glassy Ga2O3, Ga atom (neighbours O at 1.90, 1.91 and 1.91 Å; H at 2.13 Å; nearest metal Ga at 2.96 Å; 1.97 Å from the defect) with the most spin in its sphere at an O vacancy holding one H (charge 0; as H on metal; the missing O was bonded to 3 Ga; nearest metals Ga at 1.8 Å, Ga at 2.0 Å, Ga at 2.2 Å, Ga at 3.2 Å and Ga at 3.3 Å)
functional: HSE06 on r²SCAN geometries
remark: not checked against measurements; a learned potential made the glass; this method's Ga and In couplings were 30 to 70% too small in two measured radicals; the isotropic part lacks core polarization; this form is never the stable one in HSE06
isotropic ⁶⁹Ga hyperfine coupling: 4727 MHz
principal ⁶⁹Ga hyperfine value (smallest in size): 4653 MHz
principal ⁶⁹Ga hyperfine value (middle in size): 4653 MHz
principal ⁶⁹Ga hyperfine value (largest in size): 4876 MHz

amorphous InGaZnO4 with a low mass density of 5.24 g cm⁻³, Ga atom (neighbours O at 1.83, 1.84 and 1.89 Å; nearest metal Zn at 2.99 Å; 1.81 Å from the defect) with the most spin in its sphere at an O vacancy (charge +1; the missing O was bonded to 1 In, 2 Ga and 1 Zn; nearest metals Ga at 1.8 Å, Ga at 1.9 Å, In at 2.7 Å, Zn at 2.9 Å and Zn at 3.7 Å)
functional: HSE06 on r²SCAN geometries
remark: not checked against measurements; a learned potential made the glass; this method's Ga and In couplings were 30 to 70% too small in two measured radicals; the isotropic part lacks core polarization; this form is never the stable one in HSE06
isotropic ⁶⁹Ga hyperfine coupling: 1826 MHz
principal ⁶⁹Ga hyperfine value (smallest in size): 1756 MHz
principal ⁶⁹Ga hyperfine value (middle in size): 1757 MHz
principal ⁶⁹Ga hyperfine value (largest in size): 1964 MHz